DFT results

Calculations on KNbO3 [P4mm] (-4.5% uniaxial strain along [001], other dimensions held) with GGA-PBEsol yield a theoretical smallest direct gap of 2.201 eV.
Calculations on Hf2 S1 Se5 Zr1 [P3m1, #156] with r²SCAN0 yield a theoretical smallest direct gap of 2.587 eV.
With PET-MAD-S 1.6 (machine-learned potential), we obtain for Al1 Ga1 Lu2 N4 [C2/m, #12] (remark: without LO-TO splitting) a highest zone-center phonon of 673 cm-1.
Calculations on Ag1 F6 Tc1 [R-3, #148] with WC yield a lowest optical phonon at the zone centre (negative if imaginary) of 94.15 cm⁻¹.
With PET-MAD-S 1.6 (machine-learned potential), we obtain for Ca4 O1 Te3 [Pm-3m, #221] a shear modulus (Hill average) of 30.90 GPa, a Young's modulus (Hill average) of 75.20 GPa, a highest zone-centre vibration of the computed cell of 231.1 cm⁻¹, a Poisson's ratio (Hill average) of 0.217, a longitudinal speed of sound in a polycrystal of 4.608 km/s and a transverse speed of sound in a polycrystal of 2.771 km/s.
Calculations on H6 Na2 Pd1 [Fm-3m, #225] with PET-MAD-S 1.6 (machine-learned potential) yield a shear modulus (Hill average) of 20.56 GPa, a Young's modulus (Hill average) of 47.18 GPa, an elastic constant C11 of 47.76 GPa, an elastic constant C12 of 9.60 GPa, an elastic constant C44 of 21.61 GPa and a Poisson's ratio (Hill average) of 0.148.
With r²SCAN, we obtain for Mg1 Se2 Zn1 [Pmma, #51] a formation energy of -1.1 eV/atom.
With HSE, we obtain for Cu1 In1 S1 Te1 [Cc, #9] a theoretical band gap of 1.1 eV.
Calculations on Ag1 Pt1 [P4/nmm, #129] (lattice parameters set to RuPt values) with HSE yield a density of states within about 0.2 eV of the Fermi level of 0.345 states/eV per atom and a mean Fermi velocity of 9.797 10⁵ m/s.
With AM05, we obtain for Pb4S3Se [P4/mmm] a theoretical band gap of 0.3 eV.
Calculations on As1 In3 P2 [P-3m1, #164] ([0001] axis strained by +1%, remaining dimensions unchanged) with LDA yield a density of states within about 0.2 eV of the Fermi level of 0.505 states/eV per atom.
Calculations on Hg2 Pb1 S4 Zn1 [R3m, #160] with vdW-DF-cx yield a theoretical band gap of 0.4 eV.
With HSE03, we obtain for C1 N2 Nb2 Ta2 [Imm2, #44] a theoretical band gap of 0.0 eV.
Calculations on inverse Heusler Mn2RuSn [F-43m, #216] with SCAN yield a formation energy of -0.1 eV/atom.
Calculations on Br1 Cl3 Zn2 [Pmm2, #25] with MGGAC (remark: doubtful) yield a hole mass (harmonic mean over directions) of 1.480 m_e.
With GGA-PBEsol, we obtain for CaY2Pt3 [P4/mmm] a resistivity times mean free path, ρλ (in the basal plane) of 10.43 10⁻¹⁶ Ω m², a resistivity times mean free path, ρλ (along c) of 11.42 10⁻¹⁶ Ω m², a Poisson's ratio (Hill average) of 0.332, a longitudinal speed of sound in a polycrystal of 3.674 km/s, a transverse speed of sound in a polycrystal of 1.842 km/s and an elastic Debye temperature of 224.3 K.